{"compound": "diamond cubic Si", "space_group": "Fd-3m", "system": "interstitial Hf, charge 0, spin 1, about C3v symmetry, nucleus: Si with 4 Si at 2.31 to 2.36 Å, 4.83 Å from the atom with the most spin, mean of 3 alike", "method": "PBEsol on HSE06 geometries", "remark": "the ground state is unsure; sensitive to the k-mesh", "Voronoi atomic spin population ρ [electrons]": 0.015}